- the reaction Rh(EtCp)(CO)2(g) → Rh(s) + cyclo[C(CHCH3)CHCHCHCH](g) + 2 CO(g) + 1/2 H2(g): rev-vdW-DF2 (remark: this method missed its lab check, putting depositions too far uphill) reaction energy from total electronic energies 2.54 eV, Gibbs reaction energy at 200 °C, all gases at 1 bar each 0.55 eV, Gibbs reaction energy at 300 °C, all gases at 1 bar each 0.19 eV, Gibbs reaction energy at 400 °C, all gases at 1 bar each -0.17 eV
- rutile germanium oxide, point defect Cr_Ge, charge -1, spin 3/2, about D2h symmetry, nucleus: Ge with 6 O at 1.84 to 1.92 Å, 2.86 Å from the atom with the most spin, mean of 2 alike: PBEsol on HSE06 geometries (remark: the isotropic part lacks core polarization) ⁷³Ge isotropic HF parameter a -10.5 MHz, anisotropic ⁷³Ge hyperfine coupling constant b (A∥ = a + 2b) -0.16 MHz
- zinc-blende SiGe, (V_Ge–Hᵢ) defect complex, ordered alloy, total magnetic moment 1 μB for q = 0 and 0 μB for q = -1: r²SCAN (remark: the same atoms are lower as another defect; the spin is unsure; this method missed its lab check) transition level ε(0/-) measured from the VBM 0.29 eV, transition level ε(0/-) measured down from the CBM 0.48 eV
- bixbyite yttrium(III) oxide, (Zr_Y–Hᵢ) defect complex, C1 geometry, q = 0: RPBE at r²SCAN's lattice interatomic distance d_H–Y from the defect H, averaged over 4 adjacent Y atoms 2.312 Å
- rupture of the Nb–N linkage of NbO(OH)₂-NHNbO(OH)₂, a molecular model of the oxidised niobium nitride surface, by the F⁻ anion in aqueous medium, plus 3 explicit H2O, etchant conc. 1 M, route beginning with attachment of the incoming group to the metal: LC-ωPBE-D3(BJ)/SMD//B3LYP-D4 (remark: this method missed its lab check; includes the metal's uptake of water; the metal may hold too few waters; forms with a further bridge, which can be much lower, were left out) ΔG of the reactant complex vs. separated reactants (25 °C) -76.1 kJ mol⁻¹, relative Gibbs energy of TS1 (Nb-F formation, 25 °C, separated reactants taken as zero) -55.3 kJ mol⁻¹, G(TS2) − G(separated reactants) for the Nb–N bond-breaking step at 25 °C -66.6 kJ mol⁻¹, free energy of the product complex with respect to the isolated reactants at 25 °C -144.8 kJ mol⁻¹
- gas-phase reaction e + Cr(CO)₄(NH₃) → NH₃⁺ + Cr(CO)₄ + 2e: PBE0-D3(BJ)//ωB97X-D3(BJ) (remark: not checked against measurements) thermodynamic threshold (T = 0 K) 11.39 eV
- diamond cubic Si (Fd-3m), Au on Si's site next to interstitial C, net spin 2 μB at charge +1 and 1 μB at charge 0: HSE06 (remark: the same atoms are lower as another defect; the spin is unsure; from an extrapolated curve; such barriers missed their lab check, and real ones can be far lower) classical hole trapping barrier from configuration-coordinate potential energy curves, defect charge 0 before capture 0.00 eV
- non-crystalline In–Ga–Zn oxide with [In]:[Ga]:[Zn] = 2:1:3, O atom (of a hydroxyl; neighbours Ga at 1.95 Å (which has 5 O), In at 2.15 Å (6 O); H at 1.011 Å; 1.01 Å from the defect) at interstitial H (charge -1; as a hydroxyl; nearest metals Ga at 2.3 Å, In at 2.7 Å, Zn at 2.7 Å, In at 2.9 Å and In at 3.0 Å): LAK ΔSCF on r²SCAN geometries (remark: a learned potential made the glass; the structure isn't a minimum in HSE06; it may ionize in a larger cell; metals trap two of the electrons, and in HSE06 such forms are almost never as stable as charge +1; without the cell's charged background, about 0.2 eV higher per unit of positive charge) O 1s core-level binding energy shift relative to the O average in the defect-free film 1.33 eV
- wurtzite AlN (P63mc), C on N's site next to Ca on Al's site, in its lowest form at each charge: r²SCAN (remark: the pair may not be bound; not checked against measurements) relaxation volume for q = -2, EF at the VBM 16.9 Å^3, relaxation volume for q = -2, EF at the CBM 3.4 Å^3, rate of change of the formation energy with equibiaxial tensile strain in (001), charge -2, Fermi level at the top of the valence band -679 meV/%, strain derivative of the defect formation energy under uniaxial tension along [100], charge state -2, Fermi level at the VBM -242 meV/%
- the aqueous cleavage of the B-N bond of B(NH2)2-NHB(NH2)2 (a cluster model of boron nitride) by HF2⁻, 3 further explicit waters, etchant at 1 mol/L, associative path: r²SCAN-D4/SMD//B3LYP-D4 (remark: this method missed its lab check) ΔG‡ at 25 °C (maximum rise in G from the reactants or any prior minimum) 52.7 kJ mol⁻¹, log10 of the Eyring rate constant per bond (s⁻¹) at 25 °C and 1 M etchant 3.6
- C absorbed interstitially beneath the Ni-terminated (100) surface of δ-phase Ni₂Si, cell axes with b < a < c, 1.9 C/nm², most stable site within the top 2.15 Å: rev-vdW-DF2 (remark: this method missed its lab check on pure metals) E − E(C on surface) 0.35 eV
- a single W adatom on Os(0001): transition-state theory on r²SCAN+rVV10 (remark: this method missed its lab check on barriers) Γ_hop per path in the easiest direction at 25 °C 2.9 s⁻¹, Γ_hop per path in the easiest direction at 100 °C 730 s⁻¹, Γ_hop per path in the easiest direction at 250 °C 400000 s⁻¹, Γ_hop per path in the easiest direction at 400 °C 1.3e+07 s⁻¹
- beta-gallia, (Li_Ga–V_O) defect complex, Ga site with 4 O neighbours at a mean 1.84 Å and O site with 3 Ga neighbours at a mean 1.91 Å, magnetic moment 1 μ_B at q = +1 and 0 μ_B at q = 0: DD-r²SCAN + one-dimensional multiphonon theory with HSE06 coupling (remark: the host also self-traps holes; from an extrapolated curve; such values missed their lab check badly, and real capture can be far faster) direct NMP hole capture cross section, 300 K, charge state 0 3.1e-15 cm²
- reaction SiHCl₃* → SiHCl₂* + Cl* on Si-terminated tetragonal MoSi₂(112) precovered with 4.0 N(CH₃)₂ per nm², supercell area of 1.24 nm²: rev-vdW-DF2 (remark: the barrier may be too low, as DFT didn't follow the whole path) Cl–Si distance in the transition state, breaking bond 2.77 Å, imaginary frequency of the transition state (magnitude, rigid slab) 153 cm-1, transition-state net Bader charge of the adsorbate -0.69 e, zero-point energy correction to the forward activation energy -0.07 eV
- initially bare Ir(100), after adsorbing 10.2 O per nm², removal of one surface atom as IrO2(g), 1.18 nm² cell: rev-vdW-DF2//r²SCAN+rVV10 (remark: not checked against measurements; a rebuilt layer, which a real surface needn't reach; an upper bound) energy of removal at the most favourable site found, using surface ligands where any are needed 4.78 eV
- reaction SiH3Cl* → SiH2Cl* + H* on Si-terminated PtSi(011) (axes b < a < c) precovered with 3.8 CH2CHCH2 per nm², supercell area of 1.58 nm²: r²SCAN+rVV10//rev-vdW-DF2 (remark: the same calculation in rev-vdW-DF2 missed its lab check on clean surfaces' barriers) activation barrier relative to the adsorbed reactant 0.96 eV, reverse reaction barrier with respect to separately adsorbed products 1.52 eV, saddle-point energy with respect to the gaseous reactant 0.59 eV
- indium gallium zinc oxide (ZnInGaO₄) (No. 160), point defect As_Ga, BTE-RTA at 300 K, ordered configuration, neutral defect density 1 × 10^20 cm^-3: r²SCAN + T-matrix and Boltzmann transport (remark: this method missed its lab check; the real, disordered material conducts heat much less well; rough, as an atom is too loosely held to be harmonic) MFP below which phonons contribute 50% of the lattice thermal conductivity 170 nm
- gaseous B(NMe3), name: (trimethylamine)boron: binary-encounter-Bethe (BEB) theory on G0W0 levels//ωB97X-D3(BJ) (remark: this method missed its lab check) peak value of the total electron ionisation cross-section Q_ion 14.5 Å²
- tungsten disulphide (WS₂), PKA on the W sublattice, 2H, 6-fold S-coordinated, 150 atoms at 0 K, r2SCAN+rVV10 cell, knock-on direction ~3° off [101̄0], 65° off a bond direction, 1.4 Å miss distance to the W atom 2.8 Å downstream, E_PKA = 35.7 eV, one trajectory: PBEsol on r²SCAN geometries (remark: not checked against measurements) stored defect energy after relaxation 9.68 eV
- HfO₂(1̄11) (monoclinic, fluorinated surface, 18.3 F/nm²), etch step *HfF4 + *O + HF(g) + HF(g) → *HfF4-F + *O-H + HF(g) (HF splitting its H-F bond over HfF4 and O, with a second HF as the proton's relay), site with one Hf atom initially bonded to three O (1.96, 1.98, 2.22 Å) and four F (2.01, 2.05, 2.14, 2.34 Å), 1.31 nm² surface cell: RPBE//r²SCAN+rVV10 (remark: not checked against measurements; the surface is metastable, as it has a lower form) Ea from the adsorbed state 1.54 eV, transition-state energy relative to the separated reactants 1.35 eV
- gallium(III) arsenide (GaAs) (No. 216), substitutional Ni on the Ga site at the Ga core of the undissociated 60° dislocation, Burgers vector 1/2⟨110⟩, line along ⟨110⟩, glide plane (111), core structure: glide set, with a 5/7 ring and a single period, one defect per 16.0 Å of line: HSE06 on r²SCAN geometries (remark: not checked against measurements; includes the potential of a charged line, which depends on the cell) 0/-1 charge-state transition energy at the dislocation core, referenced to the bulk valence band edge 0.67 eV
- reaction Ti(N(CH3)2)2Cl2* + Si* → Ti(N(CH3)2)2Cl* + SiCl* on Si/Ti-terminated C54-TiSi2(131) (axes a < b < c): r²SCAN+rVV10//rev-vdW-DF2 (remark: this method puts whole depositions too far uphill) reaction energy for separately adsorbed reactants and products 0.05 eV
- a-In-Ga-O (cation ratio In:Ga = 3:1), O atom (bonded to 3 In and 1 Ga; 3.23 Å from the defect) at an O vacancy holding one H (charge +1; as H on metal; the missing O was bonded to 4 In; nearest metals In at 2.2 Å, In at 2.3 Å, In at 2.3 Å, In at 2.4 Å and In at 3.6 Å): HSE06 on r²SCAN geometries (remark: such values missed their lab check; a learned potential made the glass) oxygen-17 quadrupolar coupling C_Q -1.95 MHz
- (101)-oriented α-cristobalite SiO₂ with a single-silanol surface concentration of 4.9 × 10¹⁴ cm⁻², Ni atom (in C3NiO3; bonded to 3 C, and to O of the surface) of the adsorbed product of the step Ni(CO)4 → Ni(CO)3* + CO, θ = 0.61 nm⁻²: r²SCAN+rVV10 (remark: the product may have lower forms) shortest Ni–C bond length 1.76 Å, Ni-C bond length (max) 1.78 Å, d(Ni–O_surf) 2.16 Å, height h above the top non-H atom of the adsorbate-free slab 1.4 Å
- hydroxylated anatase TiO2(001), with 4.7 terminal OH per nm², F atom (bonded to Mo, and to Ti of the surface; F-Mo 2.06 Å, F-surface Ti 2.03 Å) of intact adsorbed MoF6, coverage 0.78 per nm²: HSE06 ΔSCF on r²SCAN+rVV10 geometries (remark: its lab check passed, but had no case like this; the real surface's full reconstruction is left out; at best metastable, as a reacted form is lower) EB(F 1s) (adsorbate-free surface E_vac = 0, calibrated to one experimental line) 691.05 eV
- zinc-blende indium(III) phosphide (No. 216), (Mg_In–O_P) defect complex, ground-state structure at each charge state q: r²SCAN lowest principal elastic dipole moment at charge 0 (positive sign: defect expands the lattice) -11.5 eV, middle principal value of the elastic dipole tensor Pij at q = 0 (positive = expands the crystal) -11.5 eV, largest eigenvalue of the defect force-dipole tensor at charge 0 (positive when the defect expands the lattice) -11.2 eV
- the reaction CH2CHCC* → CHCHCC* + H* on Al-terminated Ni2Al3(10-11): RPBE//rev-vdW-DF2 activation barrier relative to the adsorbed reactant 1.43 eV
- a-In-Ga-O (cation ratio In:Ga = 1:2), 13 non-hydroxyl O atoms (those within 4 Å of the defect) at interstitial H (charge +1; as a hydroxyl; nearest metals Ga at 2.5 Å, In at 2.6 Å, Ga at 2.6 Å, In at 2.7 Å and In at 2.9 Å): r²SCAN (remark: not checked against measurements; a learned potential made the glass; without the cell's charged background, about 0.2 eV higher per unit of positive charge) initial-state ⟨EB(defect) − EB(no defect)⟩ for the O 1s level of the same atoms 0.09 eV
- gaseous Cr(C6H6)(CO)2, name: (benzene)dicarbonylchromium: binary-encounter-Bethe (BEB) theory on Hartree-Fock orbitals with an ωB97M-V threshold (remark: not checked against measurements; a ground state's spin is unsure) total electron-impact ionization cross section Q_ion(50 eV) 18.8 Å², total electron-impact ionization cross section Q_ion(70 eV) 20.5 Å², total electron-impact ionization cross section Q_ion(100 eV) 20.5 Å², total electron-impact ionization cross section Q_ion(200 eV) 17.0 Å², total electron-impact ionization cross section Q_ion(500 eV) 10.4 Å², total electron-impact ionization cross section Q_ion(1000 eV) 6.40 Å²
- parallel bilayer of CdI2-type CaCl2 in AbC CaB stacking, stacking listed bottom to top, anions in uppercase: HSE06-D3(BJ) on r²SCAN+rVV10 geometries (remark: not checked against measurements; sensitive to the layer spacing, which this method didn't relax) E_rel (reference: AbC AbC stacking) 81.89 meV per unit cell
- adlayer of iPr-amd on Al/Cu-terminated η2-CuAl(001) (axes b < c < a), 1.48 nm² cell, iPr-amd: N,N'-diisopropylacetamidinate: r²SCAN+rVV10//rev-vdW-DF2 (remark: not checked against measurements) mean formation energy per adsorbate at 0.7 per nm², referenced to CH₄(g), NH₃(g) and H₂(g) 5.31 eV, mean formation energy per adsorbate at 1.4 per nm², referenced to CH₄(g), NH₃(g) and H₂(g) 5.29 eV, mean formation energy per adsorbate at 2.0 per nm², referenced to CH₄(g), NH₃(g) and H₂(g) 5.87 eV
- SiH₃CH₃* dissociation to CH₃* and SiH₃* on Si-precovered, Si-terminated Mo₃Si(110) (8.9 added atoms/nm²), supercell area of 1.35 nm²: r²SCAN+rVV10//rev-vdW-DF2 (remark: the same calculation in rev-vdW-DF2 missed its lab check on clean surfaces' barriers; the surface itself rearranges) activation barrier relative to the adsorbed reactant 1.28 eV, reverse reaction barrier with respect to separately adsorbed products 2.51 eV, saddle-point energy with respect to the gaseous reactant 0.92 eV